At the HSE06 on r²SCAN geometries level, an O atom (bonded to 3 In; 3.24 Å from the defect) at an O vacancy holding one H (charge -1; as H on metal; the missing O was bonded to 1 In and 2 Zn; nearest metals Zn at 1.2 Å, In at 1.9 Å, Zn at 2.1 Å, Ga at 3.1 Å and Zn at 3.7 Å) in low-density amorphous InGaZnO4 (5.53 g/cm³) (remark: such values missed their lab check; a learned potential made the glass; metals trap two of the electrons, and in HSE06 such forms are almost never as stable as charge +1; includes a lasting rearrangement of the glass) shows a C_Q(¹⁷O) of 2.78 MHz.